Calculated properties

cyclo-CH2CH2CH2CHCH adsorption structure on Co(0001) / r²SCAN+rVV10//rev-vdW-DF2 (remark: the same calculation in rev-vdW-DF2 missed its lab check) / ΔE_ads (negative for stable adsorption): -1.35 eV / energy of formation from CH4(g) and H2(g): 4.07 eV
HF adsorbed on α-cristobalite SiO2(101) with 2.4 –OSi(CH3)3 and 2.4 –OH per nm², coverage 0.61 per nm², intact / ωB97M-V//r²SCAN+rVV10 (remark: not checked against measurements; one of several forms of this termination) / binding energy to the surface (negative if bound): -0.61 eV
SiMe3Cl adsorbed on fluorinated monoclinic HfO2(-111), with 18.3 F per nm², coverage 0.76 per nm², intact / rev-vdW-DF2//r²SCAN+rVV10 (remark: not checked against measurements; the surface is metastable, as it has a lower form; a bond of the surface opens) / binding energy to the surface (negative if bound): -0.73 eV
Ru(EtCp)2 adsorbed on bare Mo(110), coverage 0.89 per nm², intact / rev-vdW-DF2 (remark: the same calculation in r2SCAN+rVV10 missed its lab check; partly dissociated, with a bond stretched by over 18%) / binding energy to the surface (negative if bound): -2.75 eV
SiH3 adsorption on Si(100)-2×1 with a single Cl on each atom of every dimer, coverage 0.85 per nm², intact / r²SCAN+rVV10 (remark: not checked against measurements; a self-trapped state could be lower; the gap nearly closes, so it's sensitive to the cell and method; at best metastable, as a reacted form is lower in r2SCAN+rVV10) / binding energy to the surface (negative if bound): -0.47 eV
HfCp(NMe2)3 adsorbed on 4H-SiC(0001), with one H on each top Si atom, coverage 1.02 per nm², intact / RPBE-D3//r²SCAN+rVV10 (remark: not checked against measurements) / binding energy to the surface (negative if bound): -0.65 eV
SiCl4 on bare C54-phase TiSi2(001), coverage 0.64 per nm², intact / r²SCAN+rVV10 (remark: not checked against measurements; the thin slab distorts; the surface is metastable, as it has a lower form; at best metastable, as a reacted form is lower in r2SCAN+rVV10) / binding energy to the surface (negative if bound): -0.73 eV
EtOH adsorbed on Ge(100)-(2×1), with one H on each dimer atom, coverage 0.78 per nm², intact / HSE06-D3//r²SCAN+rVV10 (remark: not checked against measurements) / binding energy to the surface (negative if bound): -0.35 eV
EtSH adsorbed on Si0.5Ge0.5(100)-(2×1), with one Cl on each dimer atom, coverage 0.82 per nm², intact / r²SCAN+rVV10 (remark: not checked against measurements; one random arrangement of the alloy) / binding energy to the surface (negative if bound): -0.25 eV
OH adsorbed at the bare TiN(111) surface terminated by Ti atoms, coverage 1.08 per nm², intact / RPBE (remark: the same calculation in r2SCAN+rVV10 missed its lab check; the slab's magnetism is unchecked; at best metastable, as a reacted form is lower in r2SCAN+rVV10) / binding energy to the surface (negative if bound): -5.05 eV
MnCp2 adsorbed on hydroxylated α-Al2O3(0001), with 15.3 bridging OH per nm², coverage 0.73 per nm², intact / RPBE-D3//r²SCAN+rVV10 (remark: not checked against measurements) / binding energy to the surface (negative if bound): -0.75 eV
RuCp2 adsorbed on bare GaN(10-10), coverage 1.01 per nm², intact / rev-vdW-DF2//r²SCAN+rVV10 (remark: not checked against measurements; partly dissociated, with a bond stretched by over 18%) / binding energy to the surface (negative if bound): -1.60 eV
RuCpEt(CO)2 adsorbed on diamond(100)-(2×1), with one H on each dimer atom, coverage 0.99 per nm², intact / RPBE-D3//r²SCAN+rVV10 (remark: not checked against measurements) / binding energy to the surface (negative if bound): -0.57 eV
SiCl4 adsorbed on bare InAs(110), coverage 0.64 per nm², intact / ωB97M-V//r²SCAN+rVV10 (remark: the same calculation in r2SCAN+rVV10 missed its lab check; at best metastable, as a reacted form is lower in r2SCAN+rVV10) / binding energy to the surface (negative if bound): -0.60 eV
HF on clean GaAs(110), coverage 0.74 per nm², intact / RPBE-D3//r²SCAN+rVV10 (remark: the same calculation in r2SCAN+rVV10 missed its lab check) / binding energy to the surface (negative if bound): -0.38 eV
SiH2Cl2 on the Ru/Si-terminated CsCl-type RuSi(110) surface / optB88-vdW//rev-vdW-DF2 (remark: the same calculation in rev-vdW-DF2 missed its lab check; some starts fell apart, so it may be short-lived) / ΔE_ads (negative for stable adsorption): -1.51 eV / E_f [HCl(g)/SiH4(g)/H2(g) reference]: -3.16 eV
ClF3 on an isolated monolayer of MoS2, coverage 0.72 per nm², intact / r²SCAN+rVV10 (remark: not checked against measurements) / binding energy to the surface (negative if bound): -0.38 eV
Mo(CO)6 adsorbed on the β-Si3N4(0001) surface bearing 6.0 F and 6.0 NH groups per nm², coverage 0.67 per nm², intact / RPA@PBEsol//r²SCAN+rVV10 (remark: not checked against measurements) / binding energy to the surface (negative if bound): -0.42 eV
N2H4 adsorbed on bare θ-TaN(0001), ending in Ta, coverage 1.12 per nm², intact / vdW-DF2 (remark: the same calculation in r2SCAN+rVV10 missed its lab check; the surface is metastable, as it has a lower form; at best metastable, as a reacted form is lower in r2SCAN+rVV10) / binding energy to the surface (negative if bound): -1.41 eV
CH3CCH adsorption on Si-terminated MnP-type RhSi(011), axes ordered b < a < c / r²SCAN+rVV10//rev-vdW-DF2 (remark: the same calculation in rev-vdW-DF2 missed its lab check) / ΔE_ads (negative for stable adsorption): -2.29 eV / energy of formation from CH4(g) and H2(g): 3.01 eV
SiH4 adsorbed on Rh(111) precovered with 7.0 Cl per nm², 1.01 nm² cell / RPBE//rev-vdW-DF2 (remark: the same calculation in rev-vdW-DF2 missed its lab check on clean surfaces; an adsorbed state may be short-lived; it may split as it lands) / ΔE_ads (negative for stable adsorption): -0.20 eV
hexafluorobutadiene adsorbed on bare rutile TiO2(110), coverage 0.87 per nm², intact / HSE06-D3//r²SCAN+rVV10 (remark: not checked against measurements; the program warned about an electronic state; the gap nearly closes, so it's sensitive to the cell and method; depends on the slab's thickness) / binding energy to the surface (negative if bound): -0.86 eV
H atom adsorbed on the clean Ir(111) surface, coverage 0.98 per nm² / r²SCAN+rVV10 (remark: this method missed its lab check) / binding energy to the surface (negative if bound): -2.87 eV / adsorption energy referenced to half a gas-phase H2 molecule: -0.53 eV
HI(ads) on Al-terminated CuAl2(001), θ phase / optB88-vdW//rev-vdW-DF2 (remark: the same calculation in rev-vdW-DF2 missed its lab check; some starts fell apart, so it may be short-lived) / ΔE_ads (negative for stable adsorption): -0.36 eV